First-principles data

Ge1 Pt1 Zr1 (space group Pnma); AM05; DOS near EF (about ±0.4 eV): 0.296 states/eV per atom